Calculated properties

According to r2SCAN, the Cu 2p core level of cubic InZrCu2 (Fm-3m) (reference: copper, in space group 225) has a Fermi-level-referenced binding energy (BE) of 933.58 eV, a XPS binding energy shift of 0.88 eV, an initial-state contribution to the core-level shift of 0.84 eV and a BE shift due to core-hole screening of 0.03 eV. According to r2SCAN, the Fe 2p core level of B20 iron monogermanide (reference: LaFePO, in space group 129) has a Fermi-level-referenced binding energy (BE) of 707.07 eV, a XPS binding energy shift of 0.27 eV, an initial-state contribution to the core-level shift of 0.38 eV and a BE shift due to core-hole screening of -0.11 eV. According to r2SCAN, the Mo 3d core level of orthorhombic CoMo3B3 (Cmcm) (reference: molybdenum, in space group 229) has a Fermi-level-referenced binding energy (BE) of 228.01 eV, a XPS binding energy shift of 0.11 eV, an initial-state contribution to the core-level shift of 0.19 eV and a BE shift due to core-hole screening of -0.08 eV. At the r2SCAN level, the O 1s core level of SrNb4O6 (P4/mmm) (reference: IrO2, in space group 136) shows a Fermi-level-referenced binding energy (BE) of 531.16 eV, a XPS binding energy shift of 1.16 eV, an initial-state contribution to the core-level shift of 0.53 eV and a BE shift due to core-hole screening of 0.63 eV. At the HSE06 level, the Ni 2p3/2 core level of Mg2Ni (I4/mcm) shows a Fermi-level-referenced binding energy (BE) of 849.97 eV. At the HSE06 level, the Nb 3d5/2 core level of cubic NbTi3N4 (Pm-3m) shows a Fermi-level-referenced binding energy (BE) of 203.18 eV. At the r2SCAN level, the Sn 3d core level of orthorhombic SnNi2P (Pnma) (reference: white tin, in space group 141) shows a Fermi-level-referenced binding energy (BE) of 485.04 eV, a XPS binding energy shift of 0.14 eV, an initial-state contribution to the core-level shift of -0.02 eV and a BE shift due to core-hole screening of 0.16 eV. At the HSE06 level, the Ga 2p3/2 core level of cubic GaPdMgSc (F-43m) shows a Fermi-level-referenced binding energy (BE) of 1113.15 eV. At the r2SCAN level, the Si 2p core level of tetragonal Ti5Si4 (P41212) (reference: silicon, in space group 227) shows a Fermi-level-referenced binding energy (BE) of 98.06 eV, a XPS binding energy shift of -0.73 eV, an initial-state contribution to the core-level shift of -0.43 eV and a BE shift due to core-hole screening of -0.30 eV. According to r2SCAN, the Ni 2p core level of orthorhombic In4NiLa (Cmcm) (reference: NiAl, in space group 221) has a Fermi-level-referenced binding energy (BE) of 852.37 eV, a XPS binding energy shift of -0.43 eV, an initial-state contribution to the core-level shift of -0.36 eV and a BE shift due to core-hole screening of -0.07 eV. At the r2SCAN level, the Sn 3d core level of tetragonal SnGe3 (P-4m2) (reference: white tin, in space group 141) shows a Fermi-level-referenced binding energy (BE) of 485.47 eV, a XPS binding energy shift of 0.57 eV, an initial-state contribution to the core-level shift of 0.00 eV and a BE shift due to core-hole screening of 0.57 eV. At the r2SCAN level, the Au 4f core level of Nb3Au (Pm-3n) (reference: gold, in space group 225) shows a Fermi-level-referenced binding energy (BE) of 84.91 eV, a XPS binding energy shift of 0.91 eV, an initial-state contribution to the core-level shift of 1.28 eV and a BE shift due to core-hole screening of -0.37 eV. According to r2SCAN, the Ti 2p core level of L12 titanium trialuminide (Pm-3m) (reference: titanium, in space group 194) has a Fermi-level-referenced binding energy (BE) of 453.92 eV, a XPS binding energy shift of 0.12 eV, an initial-state contribution to the core-level shift of 0.17 eV and a BE shift due to core-hole screening of -0.05 eV. According to r2SCAN, the Sc 2p core level of ScHfCo2Al4 (Amm2) (reference: scandium, in space group 194) has a Fermi-level-referenced binding energy (BE) of 398.40 eV, a XPS binding energy shift of 0.10 eV, an initial-state contribution to the core-level shift of -0.24 eV and a BE shift due to core-hole screening of 0.34 eV. According to r2SCAN, the V 2p core level of cubic VTi3N4 (Pm-3m) (reference: vanadium, in space group 229) has a Fermi-level-referenced binding energy (BE) of 512.89 eV, a XPS binding energy shift of 0.79 eV, an initial-state contribution to the core-level shift of 0.60 eV and a BE shift due to core-hole screening of 0.19 eV. According to r2SCAN, the Hg 4f core level of tetragonal HgPt (P4/mmm) (reference: mercury, in space group 166) has a Fermi-level-referenced binding energy (BE) of 99.96 eV, a XPS binding energy shift of 0.06 eV, an initial-state contribution to the core-level shift of 0.11 eV and a BE shift due to core-hole screening of -0.04 eV. At the r2SCAN level, the Ti 2p core level of B33 TiNi (Cmcm) (reference: titanium, in space group 194) shows a Fermi-level-referenced binding energy (BE) of 454.11 eV, a XPS binding energy shift of 0.31 eV, an initial-state contribution to the core-level shift of 0.25 eV and a BE shift due to core-hole screening of 0.06 eV. According to r2SCAN, the Sc 2p core level of NaCl-type scandium monoselenide (reference: scandium, in space group 194) has a Fermi-level-referenced binding energy (BE) of 399.19 eV, a XPS binding energy shift of 0.89 eV, an initial-state contribution to the core-level shift of 1.37 eV and a BE shift due to core-hole screening of -0.49 eV. At the r2SCAN level, the Al 2p core level of L21 AlMnCo2 (reference: aluminium, in space group 225) shows a Fermi-level-referenced binding energy (BE) of 71.25 eV, a XPS binding energy shift of -1.45 eV, an initial-state contribution to the core-level shift of -1.92 eV and a BE shift due to core-hole screening of 0.47 eV. At the r2SCAN level, the Os 4f core level of hexagonal Laves phase Os2Zr (reference: osmium, in space group 194) shows a Fermi-level-referenced binding energy (BE) of 50.24 eV, a XPS binding energy shift of -0.46 eV, an initial-state contribution to the core-level shift of -0.41 eV and a BE shift due to core-hole screening of -0.05 eV. According to r2SCAN, the Ti 2p core level of tetragonal Ti2ON (P4/mmm) (reference: titanium, in space group 194) has a Fermi-level-referenced binding energy (BE) of 454.20 eV, a XPS binding energy shift of 0.40 eV, an initial-state contribution to the core-level shift of 1.04 eV and a BE shift due to core-hole screening of -0.65 eV. According to r2SCAN, the Ge 3d core level of C54 TiGe2 (Fddd) (reference: germanium, in space group 227) has a Fermi-level-referenced binding energy (BE) of 28.75 eV, a XPS binding energy shift of -0.61 eV, an initial-state contribution to the core-level shift of -0.26 eV and a BE shift due to core-hole screening of -0.35 eV. At the HSE06 level, the Al 2p3/2 core level of D022 niobium trialuminide (remark: The crystal has few states at the Fermi level, so the lifted electron may raise that level in the supercell, and the energy with it. In r2SCAN such crystals' lines lay up to 0.8 eV above those with the electron taken out) shows a Fermi-level-referenced binding energy (BE) of 72.63 eV. According to r2SCAN, the Sn 3d core level of hexagonal iron monostannide (reference: white tin, in space group 141) has a Fermi-level-referenced binding energy (BE) of 485.02 eV, a XPS binding energy shift of 0.12 eV, an initial-state contribution to the core-level shift of 0.06 eV and a BE shift due to core-hole screening of 0.05 eV. At the r2SCAN level, the Mn 2p core level of cubic Al3Mn2 (P4132) (reference: ferromagnetic MnP, in space group 62) shows a Fermi-level-referenced binding energy (BE) of 638.53 eV, a XPS binding energy shift of -0.17 eV, an initial-state contribution to the core-level shift of -0.38 eV and a BE shift due to core-hole screening of 0.21 eV. At the r2SCAN level, the Zr 3d core level of orthorhombic AlZr3N (Cmcm) (reference: zirconium, in space group 194) shows a Fermi-level-referenced binding energy (BE) of 178.82 eV, a XPS binding energy shift of 0.02 eV, an initial-state contribution to the core-level shift of -0.13 eV and a BE shift due to core-hole screening of 0.15 eV. At the r2SCAN level, the Te 3d core level of orthorhombic Zr2Te (Pnma) (reference: NiTe2, in space group 164) shows a Fermi-level-referenced binding energy (BE) of 573.73 eV, a XPS binding energy shift of 1.11 eV, an initial-state contribution to the core-level shift of 0.48 eV and a BE shift due to core-hole screening of 0.63 eV. According to r2SCAN, the Si 2p core level of monoclinic Ni2GeSi (P21/m) (reference: silicon, in space group 227) has a Fermi-level-referenced binding energy (BE) of 99.26 eV, a XPS binding energy shift of 0.47 eV, an initial-state contribution to the core-level shift of 0.82 eV and a BE shift due to core-hole screening of -0.35 eV. At the HSE06 level, the O 1s core level of trigonal Ti6O (P-31c) shows a Fermi-level-referenced binding energy (BE) of 531.41 eV. At the r2SCAN level, the Mo 3d core level of rutile molybdenum(IV) oxide (reference: molybdenum, in space group 229) shows a Fermi-level-referenced binding energy (BE) of 229.70 eV, a XPS binding energy shift of 1.80 eV, an initial-state contribution to the core-level shift of 1.11 eV and a BE shift due to core-hole screening of 0.68 eV. According to r2SCAN, the Bi 4f core level of BaZnBi2 (I4/mmm) (reference: bismuth, in space group 166) has a Fermi-level-referenced binding energy (BE) of 156.38 eV, a XPS binding energy shift of -0.62 eV, an initial-state contribution to the core-level shift of -0.53 eV and a BE shift due to core-hole screening of -0.08 eV. At the r2SCAN level, the O 1s core level of cubic Zn6Hf6O (Fd-3m) (reference: IrO2, in space group 136) shows a Fermi-level-referenced binding energy (BE) of 531.75 eV, a XPS binding energy shift of 1.75 eV, an initial-state contribution to the core-level shift of 1.22 eV and a BE shift due to core-hole screening of 0.53 eV.